Formula; Case; Theory; Remark; Result
rearranged form of amorphous Si3N4 with F and NH; recoil ejection of N from the surface, kick along the outward normal to the N atom, which has 3 N-Si bonds to the surface and lies 1.35 Å below the highest atom, 1.16 nm² cell at 0 K; PBEsol on r2SCAN geometries; "not checked against measurements; a learned potential made the glass"; single-point removal energy of neutral N with no geometry optimization 9.93 eV
RuCl2(NH2) + Cl channel of gas-phase RuCl3(NH2) dissociation; -; CCSD(T)//ωB97X-D3(BJ); "not checked against measurements; some of this molecule's thresholds have a large triples correction"; bond dissociation energy (BDE) at 0 K 2.68 eV
methylated a-SiO2 (SiOCH model) with 2.8 Si-CH3 and 1.4 OH per nm²; reaction O-H* + SiH3(nBu) → O-SiH2(nBu)* + H2 (SiH3(nBu) = butylsilane), 10 Pa gas pressure, 1.45 nm² cell; transition-state theory on HSE06-D3(BJ)//r2SCAN+rVV10; "r2SCAN+rVV10 missed its lab check on sticking probabilities; one patch of a glass that a learned potential made; the slab may have a lower form"; "Arrhenius activation energy of the reaction from the adsorbed state at 250 °C 1.54 eV; log10 of the forward rate constant from the adsorbed state (s⁻¹) at 250 °C -3.2; lg(k_rev/s⁻¹), T = 250 °C -12.0; log10 of the reactive sticking probability at 250 °C -14.6"
a free-standing (010) film of 6 cation layers cut from polar orthorhombic (Pca21) Hf0.5Zr0.5O2; polar axis c, Hf and Zr in alternate planes, 1×2 cell, bare; r2SCAN on r2SCAN+rVV10 geometries; not checked against measurements; bulk energy difference ΔE, parent phase minus monoclinic (P21/c) phase 54.6 meV per cation
reaction Mo(C6H6)* → Mo(cyclo[CCHCHCHCHCH])* + H* on Mo/N-terminated β-Mo2N(001); -; rev-vdW-DF2; -; "r(C···H) of the scissile bond in the transition structure 1.63 Å; ν_imag of the transition state (magnitude, slab frozen) 1028 cm^-1; net Bader charge of the adsorbate at the transition state -0.29 e; zero-point energy correction to the forward activation energy -0.15 eV"
one F atom replacing one O atom in a-InGaZnO4 cooled at a rate of 3 K ps⁻¹; EF = EC, μ = ½E(F2) and ½E(O2), site with original d(O–Ga) = 1.87 Å, d(O–Zn) = 2.06 Å, d(O–In) = 2.12 Å; HISS; "a learned potential made the glass; not checked against measurements; one site in one model"; formation energy in charge state -1 0.19 eV
bare Pt(111); "reaction Mo(PhEt)2 → C16H19Mo* + H* (by C-H scission; Mo(PhEt)2 = bis(ethylbenzene)molybdenum), 1.07 nm² cell, gas at 10 Pa"; transition-state theory on rev-vdW-DF2//r2SCAN+rVV10; "this method missed its lab check on sticking probabilities; crowded by its periodic images; the adsorbed molecule has a nearly broken bond; with estimated vibrations"; "Arrhenius activation energy of the reaction from the adsorbed state at 250 °C 1.21 eV; log10 of the forward rate constant from the adsorbed state (s⁻¹) at 250 °C 3.7"
supported Ru_6 cluster on hydroxylated α-Al2O3(0001) at a bridging-OH density of 15.3 nm⁻²; best structure from the search, no reaction with the substrate; DFT (PBEsol); the same calculation in r2SCAN+rVV10 missed its lab check; "formation energy per atom relative to the bulk metal 3.04 eV; binding energy per atom relative to free atoms (positive = bound) 4.73 eV; energy required to break up into separate 4- and 2-atom clusters on the surface 6.03 eV; energy required to break up into separate 3- and 3-atom clusters on the surface 7.61 eV"
amorphous HfO2 on amorphous In2O3; "Hf atom (bonded to 6 O at 1.94 to 2.49 Å; 3.0 Å from the defect's centre; 0.6 Å into the amorphous HfO2 from the interface) at an O vacancy with added 2 H (charge +4; 2.1 Å into the amorphous In2O3 from the interface) in a stack"; PBEsol ΔSCF on HSE06 geometries; "atoms' shifts narrowly missed their lab check; one small model of the interface; the passivant doesn't stay bonded at the defect; the frozen core made Hf's shifts 21% too large in test molecules"; "XPS binding-energy shift of Hf 4f from the same atom's defect-free value 0.87 eV; initial-state term of ΔEB(Hf 4f) relative to the same atom in the defect-free model 0.87 eV; final-state contribution to the Hf 4f core-level shift relative to the same atom without the defect 0.00 eV"
bond-breaking step that turns adsorbed CH3CH into adsorbed CH3C plus hydrogen adatom on Al/Sc-terminated Al3Sc(111); -; optB88-vdW//rev-vdW-DF2; the same calculation in rev-vdW-DF2 missed its lab check; activation barrier relative to the adsorbed reactant 1.27 eV
GaN (P63mc) with S on 2.78% of the N sites (1.2×10²¹ cm⁻³); periodic array of neutral dopants, at the undoped r2SCAN lattice, no spin-orbit coupling; HSE06 on r2SCAN geometries; not checked against measurements; "doping-induced valence band edge shift (aligned at the host cores) -0.042 eV; VBM spectral weight 98 %; fraction of the valence band edge state on sulfur 1.7 %; doping-induced conduction band edge shift (aligned at the host cores) -0.125 eV; Bloch spectral weight of the CB edge 98 %; S-projected weight of the conduction-band edge 0.9 %"
adsorbate-free Al(111); "C atom (in CH3; bonded to 3 H, and to Al of the surface) of reacted GaMe3 (split into C2H6Ga (on Al) and CH3 (on Al)), coverage = 0.91/nm2"; r2SCAN+rVV10; other products may be lower; "bond distance R(C–H) 1.09 Å; adsorbate–substrate bond distance d(C–Al) 2.00 Å; perpendicular height above the outermost heavy atom of the adsorbate-free substrate 2.7 Å"
gaseous AlMe2(OEt)⁻; doublet, anion of: ethoxodimethylaluminium; ωB97X-D3(BJ); the ion is at best metastable; "Hirshfeld charge on Al 0.11 e; Hirshfeld charge on each CH3 ligand -0.35 e; Hirshfeld partial charge of the ethoxo group -0.42 e; Hirshfeld Nα − Nβ for the Al atom 0.74; Hirshfeld fragment spin population per methyl ligand 0.09; sum of Hirshfeld atomic spin populations over the ethoxide ligand 0.07"
zinc-blende gallium monoarsenide; Y dopant on a Ga site, neutral, defect concentration 1 × 10²⁰ cm⁻³; HSE06 (partly with r2SCAN force constants) + T-matrix and Boltzmann transport; "the same calculation in r2SCAN missed its lab check; from a small supercell, whose images affect the defect strongly"; "average phonon-defect relaxation rate 1/τ at 0.5 THz, force-constant change only 0.14 ns⁻¹; average phonon-defect relaxation rate 1/τ at 1 THz, force-constant change only 3.8 ns⁻¹; average phonon-defect relaxation rate 1/τ at 1.5 THz, force-constant change only 140 ns⁻¹; average phonon-defect relaxation rate 1/τ at 2 THz, force-constant change only 110 ns⁻¹; average phonon-defect relaxation rate 1/τ at 3 THz, force-constant change only 48 ns⁻¹; average phonon-defect relaxation rate 1/τ at 4 THz, force-constant change only 3.7 ns⁻¹"
otherwise H-passivated Si(001)-2×1 surface; "reaction SiH3* + H* → SiH2* + H2(g) (elimination from an adsorbed fragment; the group's H leaves with the other site's H, and its Si atom bonds to that site) at neighbouring atoms of two dimers in one row (Si-SiH3 and Si-H), in-plane supercell area 2.36 nm²"; HSE06-D3(BJ)//r2SCAN+rVV10; not checked against measurements; "reaction energy to the separated products 1.30 eV; reaction energy to the adsorbed products, before desorption 1.21 eV; energy of desorption of the gaseous product 0.08 eV"
bare Mo(110) versus AlN(0001), with NH2 on three in four of the top Al atoms and NH3 on the rest; initial uptake of MoOF4 with no inhibitor, precursor pressure at the surface 10 Pa; transition-state theory on optB88-vdW//r2SCAN+rVV10 (no better than guessing on published processes); "r2SCAN+rVV10 missed its lab check on sticking probabilities; first steps on ideal surfaces, not a film's selectivity; this approach missed its lab check on selectivity; uptake on AlN may be too low; uptake on Mo(110) may be too high"; "log10 of the ratio of the uptake rate on Mo(110) to that on AlN at 250 °C 2.0; log10 of the ratio of the uptake rate on Mo(110) to that on AlN at 400 °C 2.4; log10 of the ratio of the uptake rate on Mo(110) to that on AlN at 550 °C 2.5"